Simulation summary

At the r2SCAN+rVV10 level, Ca(OH)2·H2O in P21/m shows a total magnetic moment per atom of 0.00 μB/atom.